DFT results

We ran r2SCAN+rVV10 on a neutral B interstitial in 6R-tantalum disulphide (24-atom supercell) and found that its max. displacement of host atoms is 0.197 Å.
When a neutral Si-site vacancy (site 2 of 2) in trigonal MoSi2C3 (P3m1) (24-atom supercell) is calculated with DFT (PBE), the mean outward relaxation of the nearest neighbours around the defect is 0.210 Å and the max. displacement of host atoms is 0.255 Å.